Computed values

Crystal & Symmetry & System & Method & Result \\
\hline
zirconium tantalum gallium carbide Zr₃Ta₂Ga₃C & No. 193 & (21-30) surface plane & DFT-r2SCAN & surface energy 2.15 J/m² \\
MgGe₂S₂ & No. 164 & - & DFT-r2SCAN & formation energy -0.80 eV per atom \\